Task: estimate the DFT (PBE) result for eta2-AlCu (+0.8% biaxial strain in the (100) plane).
Answer: lattice constant a 12.10 Å, lattice constant b 4.131 Å, lattice constant c 6.978 Å, density 5.270 g/cm³, mean distance to the nearest neighbour 2.479 Å and shortest distance from Al to its first shell of neighbours 2.403 Å
Experiment gives unstrained AlCu (η, C2/m) a density of 5.31 g/cm³.

Q: What does PBE+U give for Gd2Au3In5 (P-4m2)?
A: The lattice constant a is 4.585 Å and the lattice constant c is 11.84 Å.

Task: estimate the DFT (PBEsol) result for B2 ZrRu (Pm-3m).
Answer: lattice constant a 3.232 Å, density 9.455 g/cm³ and mean distance to the nearest neighbour 2.799 Å
In the lab, it shows a = 3.25 Å (CsCl type).

Task: estimate the DFT (PBEsol) result for Ta3Nb2C5 (C2/m) (+2% biaxial strain in the (001) plane).
Answer: lattice constant a 10.64 Å, lattice constant b 3.204 Å, lattice constant c 7.651 Å, density 11.58 g/cm³, mean distance to the nearest neighbour 2.215 Å and shortest distance from Ta to its first shell of neighbours 2.205 Å